First-principles data

hexagonal FeSe (space group P63/mmc), (11-20) facet, 3.7 Å thick film | MACE-MPA-0 (machine-learned potential) | surface energy per unit area: 0.12 J/m^2
Na2Zn2AsSb (space group P4mm) | PBEsol | cell volume per atom: 21.9 A^3/atom